Simulation summary

SnSe2 (tin(IV) selenide), 2D form, in-plane strain: +0.5%, biaxial
functional: PBE
E_vac − E_CBM: 5.29 eV

Sn3S4Se2, 2D form
functional: HSE06@PBE
remark: doubtful
E_vac − E_CBM: 4.83 eV

CdSeMoO6, 2D form, in-plane strain: +1.5%, biaxial
functional: revTPSS
E_vac − E_CBM: 5.01 eV

GeSb2Se2Te2, 2D form, in-plane strain: +1.2%, biaxial
functional: HSEsol
remark: doubtful
E_vac − E_CBM: 4.04 eV

MoWS2Te2, 2D form
functional: LDA
remark: doubtful
E_vac − E_CBM: 4.94 eV

AuHO2, 2D form, uniaxial strain of -0.75% parallel to the shortest primitive vector
functional: PBE
remark: doubtful
E_vac − E_CBM: 4.93 eV

MoWS4, 2D form
functional: HSE06
E_vac − E_CBM: 3.83 eV

V2Se3Te, 2D form
functional: HSE06
remark: doubtful: the run may have ended in a false, metastable or unconverged electronic or spin state
E_vac − E_CBM: 4.82 eV

In3Ga5Se8, 2D form, in-plane strain: -1%, biaxial
functional: HSE06@PBE
remark: doubtful
E_vac − E_CBM: 3.33 eV

SnSe, sheet
functional: HSE03
E_vac − E_CBM: 3.27 eV

SnTe2 (tin ditelluride), 2D form
functional: HSEsol
E_vac − E_CBM: 5.37 eV

In2TaNbP4Cl4, 2D form
functional: PBE
remark: doubtful
E_vac − E_CBM: 5.71 eV